DFT results

Task: estimate the harmonic transition-state theory on optB88-vdW//rev-vdW-DF2 result for the reaction Al(dmap)Cl* → Al(dmap)* + Cl* on Al-terminated Ni2Al3(10-11) (dmap: 1-dimethylamino-2-propoxide) (remark: the same calculation in rev-vdW-DF2 missed its lab check on barriers; an earlier saddle may be higher).
Answer: log10 of the forward rate constant in s⁻¹ (200 °C) 7.6, log10 of the forward rate constant in s⁻¹ (300 °C) 8.4, log10 of the forward rate constant in s⁻¹ (400 °C) 9.0 and log10 of the backward rate constant in s⁻¹ (300 °C, per site at unit coverages) 8.7

Q: What does harmonic transition-state theory on rev-vdW-DF2 give for the reaction Ir(EtCp)(chd)* + O* → Ir(cyclo[C(CHCH3)CHCHCHCH])(chd)* + OH* on Ir(111) precovered with 7.4 O per nm² (1.61 nm² cell, chd: 1,3-cyclohexadiene) (remark: this method missed its lab check on clean surfaces' barriers; includes a transfer of charge that depends on the cell, and is probably overstated; an adsorbed state may be short-lived; may be too fast, as any rise to the separated fragments isn't counted)?
A: The log10 of the forward rate constant in s⁻¹ (200 °C, per site at unit coverages) is 3.9, the log10 of the forward rate constant in s⁻¹ (300 °C, per site at unit coverages) is 5.5 and the log10 of the forward rate constant in s⁻¹ (400 °C, per site at unit coverages) is 6.6.

Q: What does harmonic transition-state theory on r2SCAN+rVV10//rev-vdW-DF2 give for the reaction Cu(hfac)(cod)* → Cu(CF3C(O)CC(CF3)O)(cod)* + H* on Al/Cu-terminated η2-CuAl(001) (axes b < c < a) (cod: 1,5-cyclooctadiene, hfac: hexafluoroacetylacetonate) (remark: the same calculation in rev-vdW-DF2 missed its lab check on barriers; an adsorbed state has a lower form, perhaps behind a barrier; it probably has a faster way to split)?
A: The log10 of the forward rate constant in s⁻¹ (200 °C) is -10.7, the log10 of the forward rate constant in s⁻¹ (300 °C) is -6.5 and the log10 of the forward rate constant in s⁻¹ (400 °C) is -3.5.

Task: estimate the harmonic transition-state theory on rev-vdW-DF2 result for Hf(HCl)(NH$_{2}$)Cl$_{2}$* → Hf(NH$_{2}$)Cl$_{2}$* + HCl* on Hf/N-terminated HfN(100) (remark: this method missed its lab check on barriers; freeing the products takes more than this barrier; a reactant or product has no intact minimum; further bonds break past the saddle).
Answer: log10 of the forward rate constant in s⁻¹ (200 °C) 9.9, log10 of the forward rate constant in s⁻¹ (300 °C) 10.3 and log10 of the forward rate constant in s⁻¹ (400 °C) 10.6

Task: estimate the harmonic transition-state theory on rev-vdW-DF2 result for the reaction Ru(Me-amd)(CO)2* → Ru(Me-amd)(CO)* + CO* on Ru(0001) (Me-amd: N,N'-dimethylacetamidinate) (remark: this method missed its lab check on barriers; a ligand is bound by another atom than usual).
Answer: log10 of the forward rate constant in s⁻¹ (200 °C) 7.8, log10 of the forward rate constant in s⁻¹ (300 °C) 8.8 and log10 of the forward rate constant in s⁻¹ (400 °C) 9.5

Q: What does harmonic transition-state theory on rev-vdW-DF2 give for cyclo[CH(CH$_{3}$)CH$_{2}$N(CH$_{3}$)$_{2}$SiO]* ring-opening to SiOCH(CH$_{2}$N(CH$_{3}$)$_{2}$)(CH$_{3}$)* over Ni(111) (remark: this method missed its lab check on barriers; the surface itself rearranges; further bonds break past the saddle)?
A: The log10 of the forward rate constant in s⁻¹ (200 °C) is -13.3, the log10 of the forward rate constant in s⁻¹ (300 °C) is -8.7, the log10 of the forward rate constant in s⁻¹ (400 °C) is -5.6 and the log10 of the backward rate constant in s⁻¹ (300 °C) is -6.1.

Task: estimate the harmonic transition-state theory on optB88-vdW//rev-vdW-DF2 result for the reaction MoH2Cp2* → MoHCp2* + H* on Mo(321) precovered with 10.8 O per nm² (in-plane cell area 1.67 nm²) (remark: the same calculation in rev-vdW-DF2 missed its lab check on clean surfaces' barriers; an adsorbate's ring lies on the surface, and has nearly left its metal; an adsorbed state may be short-lived; it may split as it lands; no saddle, as the path falls straight to the products; may be too fast, as any rise to the separated fragments isn't counted).
Answer: log10 of the forward rate constant in s⁻¹ (200 °C) 12.6, log10 of the forward rate constant in s⁻¹ (300 °C) 12.7 and log10 of the forward rate constant in s⁻¹ (400 °C) 12.7

Task: estimate the harmonic transition-state theory on RPBE//rev-vdW-DF2 result for the loss of one Cl atom from adsorbed RhCl(CO)$_{2}$ to the Rh(211) surface, leaving Rh(CO)$_{2}$* and Cl*, at a hydrogen precoverage of 11.2 atoms per nm² (in-plane cell area 1.07 nm²) (remark: the barrier may be too high, as the path starts above the reactants' lowest state; may be too fast, as any rise to the separated fragments isn't counted).
Answer: log10 of the forward rate constant in s⁻¹ (200 °C) 9.1, log10 of the forward rate constant in s⁻¹ (300 °C) 9.8 and log10 of the forward rate constant in s⁻¹ (400 °C) 10.2

Q: What does harmonic transition-state theory on RPBE//rev-vdW-DF2 give for the reaction Ru(CH3)Cl(CO)3* + H* → RuCl(CO)3* + CH4* on Al/Ru-terminated RuAl(110) (remark: a much lower path may exist)?
A: The log10 of the forward rate constant in s⁻¹ (200 °C, per site at unit coverages) is -1.8, the log10 of the forward rate constant in s⁻¹ (300 °C, per site at unit coverages) is 1.0, the log10 of the forward rate constant in s⁻¹ (400 °C, per site at unit coverages) is 3.0 and the log10 of the backward rate constant in s⁻¹ (300 °C, per site at unit coverages) is -1.3.

Task: estimate the harmonic transition-state theory on r2SCAN+rVV10//rev-vdW-DF2 result for the surface reaction AlH$_{2}$* + CuI* → AlH$_{2}$I* + Cu* on an Al/Cu-terminated θ-CuAl$_{2}$(101) slab (remark: the same calculation in rev-vdW-DF2 missed its lab check on barriers).
Answer: log10 of the forward rate constant in s⁻¹ (200 °C, per site at unit coverages) 7.7, log10 of the forward rate constant in s⁻¹ (300 °C, per site at unit coverages) 8.4, log10 of the forward rate constant in s⁻¹ (400 °C, per site at unit coverages) 9.0 and log10 of the backward rate constant in s⁻¹ (300 °C, per site at unit coverages) 10.4

Q: What does harmonic transition-state theory on RPBE//rev-vdW-DF2 give for the reaction Si3H8* → SiH3SiH2SiH2* + H* on Si-terminated CoSi2(111) precovered with 0.7 iPr-dad per nm² (1.49 nm² cell, iPr-dad: 1,4-diisopropyl-1,4-diazabutadiene) (remark: the reactant is unbound in this method, so this means little)?
A: The log10 of the forward rate constant in s⁻¹ (200 °C) is 6.6, the log10 of the forward rate constant in s⁻¹ (300 °C) is 7.7 and the log10 of the forward rate constant in s⁻¹ (400 °C) is 8.4.

Q: What does harmonic transition-state theory on optB88-vdW//rev-vdW-DF2 give for CHOH(ads) → COH(ads) + H(ads) on C54-TiSi$_{2}$(131) (Si/Ti termination, a < b < c) (remark: the same calculation in rev-vdW-DF2 missed its lab check on barriers)?
A: The log10 of the forward rate constant in s⁻¹ (200 °C) is 4.4, the log10 of the forward rate constant in s⁻¹ (300 °C) is 6.0, the log10 of the forward rate constant in s⁻¹ (400 °C) is 7.0 and the log10 of the backward rate constant in s⁻¹ (300 °C, per site at unit coverages) is 8.1.

Task: estimate the harmonic transition-state theory on rev-vdW-DF2 result for AlF$_{3}$(ads) → AlF$_{2}$(ads) + F(ads) on the Pt(111) surface (remark: this method missed its lab check on barriers).
Answer: log10 of the forward rate constant in s⁻¹ (200 °C) -0.1, log10 of the forward rate constant in s⁻¹ (300 °C) 2.2, log10 of the forward rate constant in s⁻¹ (400 °C) 3.7, log10 of the backward rate constant in s⁻¹ (300 °C, per site at unit coverages) 11.9 and log10 of the reaction probability per collision from the gas (300 °C) -5.2

Q: What does harmonic transition-state theory on RPBE//rev-vdW-DF2 give for SiI$_{2}$(CH$_{3}$)$_{2}$* → SiI$_{2}$CH$_{3}$* + CH$_{3}$* on Cu(111) (remark: the path may rise further; only an estimate, as no saddle converged; further bonds break past the saddle; the reactant is unbound in this method, so this means little)?
A: The log10 of the forward rate constant in s⁻¹ (200 °C) is -2.2, the log10 of the forward rate constant in s⁻¹ (300 °C) is 0.6 and the log10 of the forward rate constant in s⁻¹ (400 °C) is 2.6.

Task: estimate the harmonic transition-state theory on rev-vdW-DF2 result for the reaction Ni(CH2CHCH2)(Cp)* → Ni(CH2CHCH)(Cp)* + H* on Ni/Si-terminated NiSi(111) precovered with 4.3 I per nm² (in-plane cell area 1.16 nm²) (remark: this method missed its lab check on clean surfaces' barriers; the layer rearranges into a higher form than its reference, and a lower one may exist; may be too fast, as any rise to the separated fragments isn't counted).
Answer: log10 of the forward rate constant in s⁻¹ (200 °C) 4.1, log10 of the forward rate constant in s⁻¹ (300 °C) 5.8 and log10 of the forward rate constant in s⁻¹ (400 °C) 7.0

Q: What does harmonic transition-state theory on rev-vdW-DF2 give for the reaction TiCpCl3* + H* → TiCpCl2* + HCl* on Si/Ti-terminated Ti5Si3(0001) (remark: this method missed its lab check on barriers; the program warned about an electronic state; the path's real top is probably higher; only an estimate, as no saddle converged)?
A: The log10 of the forward rate constant in s⁻¹ (200 °C, per site at unit coverages) is -4.1, the log10 of the forward rate constant in s⁻¹ (300 °C, per site at unit coverages) is -0.9 and the log10 of the forward rate constant in s⁻¹ (400 °C, per site at unit coverages) is 1.3.

Q: What does harmonic transition-state theory on r2SCAN+rVV10//rev-vdW-DF2 give for the reaction Si2H6* → 2 SiH3* on Ni-terminated δ-Ni2Si(100) (axes b < a < c) precovered with 13.4 Si per nm² (in-plane cell area 1.05 nm²) (remark: the same calculation in rev-vdW-DF2 missed its lab check on clean surfaces' barriers)?
A: The log10 of the forward rate constant in s⁻¹ (200 °C) is -1.1, the log10 of the forward rate constant in s⁻¹ (300 °C) is 1.2, the log10 of the forward rate constant in s⁻¹ (400 °C) is 2.8 and the log10 of the reaction probability per collision from the gas (300 °C) is -10.4.

Q: What does harmonic transition-state theory on optB88-vdW//rev-vdW-DF2 give for the reaction Al(Me-amd)Cl2* → Al(Me-amd)Cl* + Cl* on Al-terminated NiAl(100) (Me-amd: N,N'-dimethylacetamidinate) (remark: the same calculation in rev-vdW-DF2 missed its lab check on barriers)?
A: The log10 of the forward rate constant in s⁻¹ (200 °C) is 8.1, the log10 of the forward rate constant in s⁻¹ (300 °C) is 9.0, the log10 of the forward rate constant in s⁻¹ (400 °C) is 9.6, the log10 of the backward rate constant in s⁻¹ (300 °C, per site at unit coverages) is 7.7 and the log10 of the reaction probability per collision from the gas (300 °C) is 0.0.

Task: estimate the harmonic transition-state theory on rev-vdW-DF2 result for MoCl$_{5}$(ads) → MoCl$_{4}$(ads) + Cl(ads) on Si-terminated tetragonal MoSi$_{2}$(112), CH$_{3}$-precovered at 6.5 nm⁻² (in-plane cell area 1.24 nm²) (remark: this method missed its lab check on clean surfaces' barriers; the surface itself rearranges; includes a transfer of charge that depends on the cell, and is probably overstated; it may split as it lands; the layer has a lower arrangement that the search missed; may include a further rebuilding of the surface; may be too fast, as any rise to the separated fragments isn't counted).
Answer: log10 of the forward rate constant in s⁻¹ (200 °C) 6.4, log10 of the forward rate constant in s⁻¹ (300 °C) 7.5 and log10 of the forward rate constant in s⁻¹ (400 °C) 8.3

Task: estimate the harmonic transition-state theory on rev-vdW-DF2 result for the surface reaction NH$_{3}$_ad → NH$_{2}$_ad + H_ad on Si-terminated TaSi$_{2}$(10-12) in the presence of 7.9 coadsorbed N per nm² (in-plane cell area 1.53 nm²) (remark: this method missed its lab check on clean surfaces' barriers; the surface itself rearranges; the barrier may be too high, as the path starts above the reactants' lowest state; the layer rearranges into a higher form than its reference, and a lower one may exist; the search may have missed a lower arrangement of the layer; may include a further rebuilding of the surface).
Answer: log10 of the forward rate constant in s⁻¹ (200 °C) 0.1, log10 of the forward rate constant in s⁻¹ (300 °C) 2.4, log10 of the forward rate constant in s⁻¹ (400 °C) 4.0 and log10 of the backward rate constant in s⁻¹ (300 °C, per site at unit coverages) -6.7

Task: estimate the harmonic transition-state theory on rev-vdW-DF2 result for the elementary step Ta(CH$_{3}$)$_{3}$Cl$_{2}$* → Ta(CH$_{3}$)$_{3}$Cl* + Cl* on Al$_{3}$Ta(110) (Al termination) with CH$_{3}$ pre-adsorbed at 7.2 per nm² (in-plane cell area 1.4 nm²) (remark: this method missed its lab check on clean surfaces' barriers; the layer has a lower arrangement that the search missed; only an estimate, as no saddle converged; may be too fast, as any rise to the separated fragments isn't counted).
Answer: log10 of the forward rate constant in s⁻¹ (200 °C) -5.5, log10 of the forward rate constant in s⁻¹ (300 °C) -2.4, log10 of the forward rate constant in s⁻¹ (400 °C) -0.3 and log10 of the reaction probability per collision from the gas (300 °C, if the layer doesn't block it) -17.0

Task: estimate the harmonic transition-state theory on r2SCAN+rVV10//rev-vdW-DF2 result for the reaction Al(N(CH3)2)* → Al* + N(CH3)2* on Al-terminated D023-ZrAl3(110) (remark: the same calculation in rev-vdW-DF2 missed its lab check on barriers; the barrier may be too low, as DFT didn't follow the whole path).
Answer: log10 of the forward rate constant in s⁻¹ (200 °C) 6.2, log10 of the forward rate constant in s⁻¹ (300 °C) 7.6, log10 of the forward rate constant in s⁻¹ (400 °C) 8.6 and log10 of the backward rate constant in s⁻¹ (300 °C, per site at unit coverages) 2.1

Task: estimate the harmonic transition-state theory on RPBE//rev-vdW-DF2 result for the elementary reaction SiCl$_{2}$CH$_{3}$* → CH$_{3}$* + SiCl$_{2}$* on the Sc–Si termination of ScSi(010) (indices for a cell with c < a < b) (remark: only an estimate, as no saddle converged).
Answer: log10 of the forward rate constant in s⁻¹ (200 °C) 6.0, log10 of the forward rate constant in s⁻¹ (300 °C) 7.4, log10 of the forward rate constant in s⁻¹ (400 °C) 8.4 and log10 of the backward rate constant in s⁻¹ (300 °C, per site at unit coverages) 9.7

Task: estimate the harmonic transition-state theory on optB88-vdW//rev-vdW-DF2 result for the elementary step *HCl + *O → *OH + *Cl on the Si-terminated (011) surface of PtSi (lattice parameters b < a < c) (remark: the same calculation in rev-vdW-DF2 missed its lab check on barriers; the surface itself rearranges).
Answer: log10 of the forward rate constant in s⁻¹ (200 °C, per site at unit coverages) 8.3, log10 of the forward rate constant in s⁻¹ (300 °C, per site at unit coverages) 8.9, log10 of the forward rate constant in s⁻¹ (400 °C, per site at unit coverages) 9.3 and log10 of the backward rate constant in s⁻¹ (300 °C, per site at unit coverages) -9.6

Q: What does harmonic transition-state theory on RPBE//rev-vdW-DF2 give for the reaction AlCl3* → AlCl2* + Cl* on Al-terminated γ-TiAl(110) precovered with 4.4 N(CH3)2 per nm² (in-plane cell area 1.37 nm²) (remark: the surface itself rearranges; the layer rearranges into a higher form than its reference, and a lower one may exist; the saddle has no imaginary mode on a rigid slab; may be too fast, as any rise to the separated fragments isn't counted; the reactant is unbound in this method, so this means little)?
A: The log10 of the forward rate constant in s⁻¹ (200 °C) is 5.8, the log10 of the forward rate constant in s⁻¹ (300 °C) is 6.9 and the log10 of the forward rate constant in s⁻¹ (400 °C) is 7.7.

Task: estimate the harmonic transition-state theory on r2SCAN+rVV10//rev-vdW-DF2 result for the surface reaction MoF$_{5}$_ad → MoF$_{4}$_ad + F_ad on Si-terminated Mo$_{3}$Si(110) in the presence of 17.7 coadsorbed Mo per nm² (in-plane cell area 1.35 nm²) (remark: the same calculation in rev-vdW-DF2 missed its lab check on clean surfaces' barriers; may include the slab's own magnetism; an adsorbed state may be short-lived; it may split as it lands; may be too fast, as any rise to the separated fragments isn't counted; further bonds break past the saddle).
Answer: log10 of the forward rate constant in s⁻¹ (200 °C) 10.6, log10 of the forward rate constant in s⁻¹ (300 °C) 10.9 and log10 of the forward rate constant in s⁻¹ (400 °C) 11.2

Task: estimate the harmonic transition-state theory on r2SCAN+rVV10//rev-vdW-DF2 result for the reaction SiH2Cl2* → SiH2Cl* + Cl* on Si-terminated NiSi2(111) precovered with 1.7 PF3 per nm² (1.15 nm² cell) (remark: the same calculation in rev-vdW-DF2 missed its lab check on clean surfaces' barriers; an adsorbed state may be short-lived; only an estimate, as no saddle converged).
Answer: log10 of the forward rate constant in s⁻¹ (200 °C) 6.1, log10 of the forward rate constant in s⁻¹ (300 °C) 7.2, log10 of the forward rate constant in s⁻¹ (400 °C) 7.9 and log10 of the backward rate constant in s⁻¹ (300 °C, per site at unit coverages) -2.9

Q: What does harmonic transition-state theory on optB88-vdW//rev-vdW-DF2 give for O loss from CO$_{2}$* to give CO* and O* on the Si-terminated (210) facet of HfSi (axis convention b < c < a) (remark: the same calculation in rev-vdW-DF2 missed its lab check on barriers)?
A: The log10 of the forward rate constant in s⁻¹ (200 °C) is 4.3, the log10 of the forward rate constant in s⁻¹ (300 °C) is 6.0, the log10 of the forward rate constant in s⁻¹ (400 °C) is 7.1, the log10 of the backward rate constant in s⁻¹ (300 °C, per site at unit coverages) is -4.2 and the log10 of the reaction probability per collision from the gas (300 °C) is 0.0.